Computed values

Task: estimate the PET-OMat-S (machine-learned potential) result for Al5P4Sb (Cm).
Answer: compression modulus 73 GPa

Task: estimate the r²SCAN result for SrCaIrPtSn4 (Amm2).
Answer: compression modulus 69 GPa

Q: What does GGA-PBEsol give for AlAgNiTi<sub>3</sub> (I4/mmm)?
A: The compression modulus is 124 GPa.

Task: estimate the GFN1-xTB (tight binding) result for B<sub>3</sub>AlNP<sub>3</sub> (Amm2).
Answer: compression modulus 139 GPa

Q: What does PET-OMAD-S (machine-learned potential) give for In<sub>3</sub>BP<sub>4</sub> (Pmm2)?
A: The compression modulus is 76 GPa.

Q: What does GGA-PBEsol give for ordered In<sub>0.4</sub>Ga<sub>0.6</sub>As<sub>0.8</sub>Sb<sub>0.2</sub> (I-4m2)?
A: The compression modulus is 59 GPa.

Task: estimate the GGA-PBEsol result for Ga<sub>5</sub>Ni<sub>4</sub>Ru (P4/mmm).
Answer: compression modulus 184 GPa

Q: What does GGA-PBEsol give for Al<sub>2</sub>RhNb (Cmmm)?
A: The compression modulus is 177 GPa.

Task: estimate the PET-MAD-S 1.6 (machine-learned potential) result for AuMgBaSiGe (C222<sub>1</sub>).
Answer: compression modulus 60 GPa

Task: estimate the PET-OMat-S (machine-learned potential) result for RhNb<sub>4</sub> (R-3m).
Answer: compression modulus 187 GPa

Q: What does EAM (force field) give for Pd<sub>3</sub>Ni<sub>2</sub>Co<sub>5</sub>Fe<sub>2</sub> (C2/m)?
A: The compression modulus is 162 GPa.

Task: estimate the GGA-PBEsol result for IrRh2Co4 (C2/m).
Answer: compression modulus 243 GPa

Q: What does vdW-DF2 give for ZnNiY<sub>2</sub> (Fm-3m)?
A: The compression modulus is 66 GPa.

Task: estimate the GGA-PBEsol result for ordered Ba<sub>0.8</sub>Ca<sub>0.2</sub>F<sub>2</sub> (I4/m).
Answer: compression modulus 65 GPa

Q: What does MACE-MPA-0 (machine-learned potential) give for CuAgSb (I4/mmm)?
A: The compression modulus is 64 GPa.

Task: estimate the MACE-MPA-0 (machine-learned potential) result for HgCd<sub>5</sub>Te<sub>6</sub> (C2).
Answer: compression modulus 34 GPa

Q: What does GGA-PBEsol give for CsRbTe (P4/nmm)?
A: The compression modulus is 12 GPa.

Task: estimate the EAM (force field) result for Ag<sub>3</sub>Pt (P-6m2).
Answer: compression modulus 135 GPa

Q: What does LDA give for Al<sub>5</sub>In<sub>2</sub>P<sub>3</sub>Sb<sub>4</sub> (R3m)?
A: The compression modulus is 62 GPa.

Q: What does r²SCAN give for Y3ScAl2N6 (C2/m)?
A: The compression modulus is 166 GPa.

Q: What does GGA-PBEsol give for MnReTa<sub>2</sub> (Pmma)?
A: The compression modulus is 278 GPa.

Task: estimate the PET-MAD-S 1.6 (machine-learned potential) result for In<sub>2</sub>PdSc (C2/m).
Answer: compression modulus 71 GPa

Q: What does r²SCAN give for AgSi<sub>2</sub>P<sub>3</sub> (Cm)?
A: The compression modulus is 94 GPa.

Q: What does GGA-PBEsol give for ZrMo2N3 (P63/mcm)?
A: The compression modulus is 329 GPa.